[PBEsol on r2SCAN+rVV10 geometries] N substituting for O at the 180° domain wall on (110) in ferroelectric orthorhombic (Pca2_1) Hf0.5Zr0.5O2, with the tetragonal pattern reversed and the polar layers in register, cations ordered in planes that alternate along c, charge -1, defect at (0.25, 0.25, 0.25) of the non-polar parent's cell, 4-fold O site, one defect per 74 Å² of wall, wall moving with oxygen crossing the cation plane (remark: not checked against measurements; depends on the cell's width): ΔE‡ for motion of the undefected domain wall, same area of wall = 0.256 eV
[optB88-vdW//rev-vdW-DF2] CH3 surface species on an MoSi2(112) slab (tetragonal, Si-terminated) (remark: the same calculation in rev-vdW-DF2 missed its lab check on binding energies): adsorption free energy in the harmonic approximation at 200 °C and 10 Pa = -1.58 eV, adsorption free energy in the harmonic approximation at 300 °C and 10 Pa = -1.34 eV, adsorption free energy in the harmonic approximation at 400 °C and 10 Pa = -1.11 eV
[ωB97M-V//ωB97X-D3(BJ)] gas-phase ion-pair process e⁻ + SnF(NH2)3 → SnF(NH2)2⁺ + NH2⁻ + e⁻ (remark: not checked against measurements): thermodynamic threshold energy at 0 K = 10.01 eV
[r2SCAN+rVV10//rev-vdW-DF2] the reaction RuCl2(CO)* → RuCl(CO)* + Cl* on Ru(0001) (remark: the same calculation in rev-vdW-DF2 missed its lab check; the saddle is mainly another motion than the bond's breaking; the top lies below the separated reactants or products): activation energy (E_a) relative to the adsorbed reactant state = -0.03 eV
[DFT (PBEsol)] a 4-atom Cu cluster on bare cubic TaN(100), distorted, unreacted with the surface (remark: the same calculation in r2SCAN+rVV10 missed its lab check; a soft, vacancy-free slab, unlike the real crystal): energy of the heaped or upright form less the flat-lying form = 0.56 eV
[LAK] Pt5ZnP (P4/mmm), r2SCAN structure: mean Fermi velocity v_F = 5.95 ×10⁵ m/s
[PBE0-D3(BJ)] gaseous Ti(NiPr2)(OMe)3: d(Ti-N), centre to ligand = 1.883 Å, shortest centre–ligand Ti–O bond length = 1.790 Å, max. Ti-O bond length (central atom to ligand) = 1.801 Å, intrinsic atomic orbital partial charge on the central titanium = 1.45 e, Bader charge of the central Ti atom = 2.26 e
[PBEsol on r2SCAN geometries] extra Cu atom in OSG (SiCOH) in which one quarter of the bridges are CH2, charge 0, mean over cells (remark: not checked against measurements; the glass is a bond-switching model; a saddle is unconfirmed): barrier to diffuse 10 Å from its lowest-energy site = 0.81 eV